compound; space group; theory; remark; surface energy σ [J m⁻²]
(0001)-oriented VHfN3 surface; P6_3/mmc; r2SCAN meta-GGA; perhaps lowered by a distortion; 1.05
(011)-oriented FeMnGe2 surface; P2_1; r2SCAN meta-GGA; -; 0.95
(320)-oriented GaNaCs2OS2 surface; P2_1/c; r2SCAN meta-GGA; perhaps lowered by a distortion; 0.28
(301)-oriented Pb4In4Ca surface; I4/mmm; r2SCAN meta-GGA; -; 0.34